formula  case  functional  remark  result
otherwise H-terminated Si(001)-(2×1) with nonrebonded SB steps  reaction AsH2* + H* → AsH* + H2(g) (elimination from an adsorbed fragment; the group's H leaves with the other site's H, and its As atom bonds to that site) at two neighbouring atoms of a step's edge (Si-AsH2 and Si-H), 4.73 nm² surface cell  RPBE//r2SCAN+rVV10  not checked against measurements  Ea (relative to the path's starting point) 1.91 eV; ΔE‡_rev (adsorbed products) 1.22 eV
cleavage of the V(NH₂)₃–O bond in gas-phase VO(NH₂)₃  -  PBE0-D3(BJ)//ωB97X-D3(BJ)  not checked against measurements  dissociation energy at 0 K 5.99 eV
α-cristobalite SiO₂(101) surface with a single-silanol density of 4.9 nm⁻²  reaction O-Hf(C5H5)(NMe2)2* + O3 → O-Hf(C5H5)(NMe2)(NMeCH2-OOOH)* (oxidant's insertion; following O-H* + HfCp(NMe2)3 → O-Hf(C5H5)(NMe2)2* + HNMe2; the grafted Hf is bonded to one O of the surface), 1.63 nm² surface cell  r2SCAN+rVV10  not checked against measurements; an electron probably moves on adsorption; the surface has already gained unpaired spins  adsorption energy of the reactant before it reacts (negative values mean binding) -1.22 eV
c-boron monophosphide  point defect Mo_B, defect density 1e20 cm-3, +1 charge state, 2 unpaired spins, 300 K, BTE-RTA, electron-phonon scattering not included  HSE06 (partly with r2SCAN force constants) + T-matrix and Boltzmann transport  the same calculation in r2SCAN missed its lab check on dopants that give free carriers; leaves out scattering by the defect's spin or reorientation; from a small supercell, whose images affect the defect strongly  ν at 50% cumulative κL 5.0 THz; phonon mean-free-path threshold below which 50% of heat conduction occurs 120 nm